Calculated properties

Calculations on migration of the Mo interstitial in dinickel silicide (Pnma) (short axis b, intermediate axis a, long axis c) with optB86b-vdW on r2SCAN geometries (remark: not checked against measurements; the whole cell distorts, so it may depend on the cell's size) yield a diffusion barrier along [010] of 1.92 eV, an Em (3D) of 2.21 eV and a dissolution energy of Mo at the rate-limiting saddle point (reference: bulk molybdenum) of 5.54 eV.
With r2SCAN meta-GGA, we obtain for Zn substituting on the Cu site at the (211) twin interface in the θ phase CuAl2 (solute on the Cu site 3.1 Å away from the interface plane, boundary area of 0.74 nm² per solute atom) (remark: not checked against measurements) a segregation energy relative to a substitutional site in bulk CuAl2 (negative = favorable segregation) of 0.18 eV.
With r2SCAN meta-GGA, we obtain for an O atom (bonded to 1 In, 1 Ga and 1 Zn; 3.49 Å from the defect) at an O vacancy (charge +2; the missing O was bonded to 3 In and 1 Zn; nearest metals Zn at 2.0 Å, In at 2.2 Å, In at 2.6 Å, Zn at 2.8 Å and In at 3.2 Å) in amorphous phase of In-Ga-Zn-O with 2:1:2 cation stoichiometry (remark: such values missed their lab check; a learned potential made the glass) a C_Q (e²qQ/h) of ¹⁷O of 4.82 MHz and a η (EFG) of 0.55.
Calculations on an intermediate minimum on the potential energy surface for the gas-phase ligand exchange B(CH2CH3)2(CH3) + Zn(C2H5)2 → B(CH2CH3)3 + Zn(C2H5)(CH3) (on the singlet surface, new bonds made with the old ones still present) with r2SCAN-D4//ωB97X-D3(BJ) (remark: not checked against measurements) yield a ΔH_298 with respect to the isolated reactants of -4.3 kJ/mol.
Calculations on a Zn atom (bonded to 5 O at 1.97 to 2.23 Å) in amorphous In-Zn-O with In:Zn = 1:5 (pristine, quenched model 4) with HSE06 on r2SCAN geometries (remark: such values missed their lab check; a learned potential made the glass) yield a ⁶⁷Zn NMR quadrupolar coupling parameter C_Q of -16.4 MHz.
With r2SCAN meta-GGA, we obtain for interstitial C in HfZrO4 (P-1) (an ordered alloy) a Q_Bader(C), q = -2 of -0.90 e.
With rev-vdW-DF2 with HSE06 band edges, we obtain for a Ba-on-As substitution (BaAs) in monoclinic diarsenic tritelluride (Wyckoff position 4i, 3-fold coordinated by Te at 2.67 Å on average, Δμi = 0 for all elements (elemental references)) (remark: a lower state may be missing; not checked against measurements) a formation energy with the Fermi level at midgap of -2.67 eV and an equilibrium charge state for a mid-gap Fermi level of -1 e.
With r2SCAN+rVV10, we obtain for a 6-layer stack of BN in Ab Ca Ab Bc Ca Ab stacking (stacking sequence read from the bottom up, capital letters denote anions) an interlayer distance between the facing atomic planes of layers 1 and 2 from the bottom of 3.274 Å, an interlayer distance between the facing atomic planes of layers 2 and 3 from the bottom of 3.261 Å, an interlayer distance between the facing atomic planes of layers 3 and 4 from the bottom of 3.261 Å, an interlayer distance between the facing atomic planes of layers 4 and 5 from the bottom of 3.263 Å and an interlayer distance between the facing atomic planes of layers 5 and 6 from the bottom of 3.277 Å.
With HSE06+rVV10 on r2SCAN+rVV10 geometries, we obtain for Ga adatom on a free-standing 1H-WSe2 monolayer with two neighbouring V_Se2 column vacancies, top and bottom Se missing in each (remark: not checked against measurements; leaving the opening costs more) an out-of-plane migration barrier through the layer from the landing site of 0.50 eV and an activation energy for penetration of the sheet from its lowest-energy site of 0.73 eV.
Calculations on an F atom (bonded to 2 In of the surface) of reacted XeF2 (split into FXe (on O) and F (on In)) on bare bixbyite In2O3(111) (coverage 0.56 per nm²) with HSE06 ΔSCF on r2SCAN+rVV10 geometries (remark: not checked against measurements; other products may be lower) yield an EB(F 1s) − EB(F 1s, F bonded to Xe in XeF2 gas) of -2.69 eV.
Calculations on the gas-phase proton-transfer reaction MoO(OH)Cl3 + H2O → MoO(OH)2Cl2 + HCl with PBE0-D3(BJ)//ωB97X-D3(BJ) (remark: the same calculation in ωB97M-V missed its lab check on transition metals' reaction enthalpies) yield a ΔrH(298 K) of -0.9 kJ/mol.
Calculations on Al(CH3)2Cl adsorbed on aluminum-terminated Al3Ti(110) after deposition of 17.1 at./nm² of aluminum (1.4 nm² of surface per periodic cell) with r2SCAN+rVV10//rev-vdW-DF2 (remark: the same calculation in rev-vdW-DF2 missed its lab check on clean surfaces; an adsorbate has partly split; an adsorbed state may be short-lived) yield an adsorption energy difference from the bare surface (positive if weaker) of 0.20 eV.
With HSE06 hybrid DFT, we obtain for Mg on a lattice site complexed with B on a lattice site (MgC–BC) in diamond (carbon) (charge 0, spin 1/2, about Cs symmetry, nucleus: B with 3 C at 1.52 Å and 1 Mg at 1.88 Å, part of the defect, 3.24 Å from the atom with the most spin) a ¹¹B nuclear quadrupole coupling eQV_zz/h of 5.04 MHz, a quadrupole asymmetry parameter of 0.01, a N↑ − N↓ in the atom's Voronoi cell of -0.002 electrons and a s-projected spin magnetization within the atom's PAW sphere of -0.001 electrons.
With DFT (PBEsol), we obtain for perovskite KTaO3 with 2 K replaced by Na in a supercell of 8 formula units (one special quasirandom structure, stress-free) (remark: not checked against measurements) an energy measured from the phase-separated perovskites 0.75 KTaO3 + 0.25 NaTaO3 of 22.9 meV per formula unit.
Calculations on CH3O adsorbed on the (10-15) surface of Ru precovered with 2.4 Me-amd per nm² (1.69 nm² cell, Me-amd: N,N'-dimethylacetamidinate) with optB88-vdW//rev-vdW-DF2 (remark: the same calculation in rev-vdW-DF2 missed its lab check on clean surfaces) yield a formation energy relative to CH4(g), H2O(g) and H2(g) of 0.54 eV.
With r2SCAN meta-GGA, we obtain for an O atom (bonded to 2 Ga and 1 Zn; 2.78 Å from the defect) at an O vacancy holding one H (charge +1; as H on metal; the missing O was bonded to 2 Ga and 2 Zn; nearest metals Ga at 1.7 Å, Ga at 2.2 Å, Zn at 2.5 Å, Zn at 2.5 Å and Zn at 2.9 Å) in amorphous Ga-Zn-O with Ga:Zn = 2:1 (remark: not checked against measurements; a learned potential made the glass; without the cell's charged background, about 0.2 eV higher per unit of positive charge; with the core hole its sign may differ) an initial-state O 1s core-level binding energy shift relative to the O average in the defect-free film of 0.07 eV and an O 1s BE shift (initial state only, same atom, defective minus pristine) of 0.43 eV.